Calculated properties

At the Boltzmann equation in r²SCAN level, CdCu$_{2}$GeTeS$_{3}$ (Cm, #8) shows a relative coherence contribution to the lattice thermal conductivity at 300 K (r2SCAN) of 2.56 %, a highest-to-lowest directional ratio of lattice thermal conductivity κ$_{l}$ at 300 K obtained by solving the BTE with r2SCAN force constants of 1.22, a lowest principal lattice thermal conductivity at 300 K from the phonon Boltzmann equation with r2SCAN force constants of 3.22 W/m·K, a mean relative phonon linewidth at 300 K (r2SCAN) of 2.9 % and an isotropic average of the lattice thermal conductivity tensor at 300 K (Boltzmann transport, r2SCAN meta-GGA) of 3.59 W/m·K.
Experimentally, CdAs2 (I4122) has a band gap of 1.0 eV (tetragonal). At the QSGW level, CdAs$_{2}$ (I4$_{1}$22, #98) shows a computed E$_{gap}$ of 1.00 eV.